With r²SCAN, we obtain for Dy3S2 (space group R-3m) a density of 7.70 g/cm³, an energy above competing phases of 2 meV/atom and a states at Fermi level of 0.35 per eV per atom. Calculations on Y3ScO6 (space group Ia-3) with r2SCAN, of the electrons alone, at long wavelengths yield a birefringence of 0.000 and a refractive index of 1.971.